First-principles data

- LiSmSn₂ (space group Cmcm), 119Sn Mössbauer spectrum: DFT-r2SCAN mean isomer shift against CaSnO3 or SnO2 1.97 mm/s
- Ca₃Ag₆Sn₅ (space group Immm), 119Sn Mössbauer spectrum: DFT-r2SCAN mean isomer shift against CaSnO3 or SnO2 1.95 mm/s